{"compound": "clean (001) face of TiSi2 in the C54 structure", "system": "surface Si atom (bonded to 4 Ti and 3 Si, and to Si of the adsorbate; level with the adsorbate-free surface's top heavy atom) beside reacted SiH2(NHtBu)2 (split into C8H21N2Si (on Si and Ti) and H (on Si)), coverage 0.64 per nm²", "method": "r2SCAN+rVV10", "remark": "the thin slab distorts; the surface is metastable, as it has a lower form; other products may be lower", "min. Si-Ti bond distance [angstrom]": 2.50, "length of the longest silicon–titanium bond [angstrom]": 2.84, "shortest Si–Si bond length [angstrom]": 2.54, "largest bond length d(Si–Si) [angstrom]": 2.60, "Si–Si bond length to the adsorbate [angstrom]": 2.30}